Simulation summary

compound	space group	method	result
Ba2HfTiO6	P4mm	r2SCAN	∂E<sub>g</sub>/∂p 13.3 meV/GPa; theoretical band gap volume deformation potential -2.03 eV; theoretical direct-gap volume deformation potential a<sub>V</sub> -2.12 eV; bulk modulus B 152 GPa
orthorhombic V<sub>2</sub>NiPt<sub>3</sub>	Pmm2	r2SCAN	ρ × λ (worst axis) 38.4 ×10⁻¹⁶ Ω m²
monoclinic Sr<sub>2</sub>Cr<sub>2</sub>O<sub>7</sub>	C2/m	r2SCAN+U	formation energy from the elements -2.45 eV per atom
triclinic BaSi<sub>7</sub>P<sub>10</sub>	P1	r2SCAN	formation energy from the elements -0.37 eV per atom
tetragonal Ca<sub>2</sub>Ni<sub>3</sub>AgAs<sub>4</sub>	P-4m2	r2SCAN	density of states at the Fermi level 0.33 per eV per atom
orthorhombic CaNi<sub>2</sub>Zn<sub>5</sub>	Immm	r2SCAN	elastic tensor component C<sub>44</sub> 17.8 GPa; elastic tensor component C<sub>55</sub> 30.9 GPa; elastic tensor component C<sub>66</sub> 40.0 GPa
trigonal BiPd<sub>2</sub>Se<sub>3</sub>	P-3m1	r2SCAN	Bi 6s PDOS at E<sub>F</sub> (states/eV/Bi atom) 0.032; Bi 6p PDOS at E<sub>F</sub> (states/eV/Bi atom) 0.61; Pd 4d PDOS at E<sub>F</sub> (states/eV/Pd atom) 0.42; Se 4p PDOS at E<sub>F</sub> (states/eV/Se atom) 0.34
hexagonal InNbS<sub>2</sub>	P-6m2	r2SCAN	average interband ε₂ between 800 and 2500 nm 28